Meep, on r²SCAN+rVV10 gives trigonal Bi2Nd3Se [P-3m1] a wire-grid polarizer extinction ratio at 193 nm of 20.3 dB and a transmission of the wire grid at 193 nm of 30 %.
Meep, on r²SCAN+rVV10 with the gap of G0W0@r²SCAN predicts that PbSb2O6-type CaSb2O6 [P-31m] (gap: G0W0, wavelength: 193, period: 100, width: 30, height: 150) has a wire-grid polarizer extinction ratio at 193 nm of 3.0 dB and a transmission of the wire grid at 193 nm of 81 %.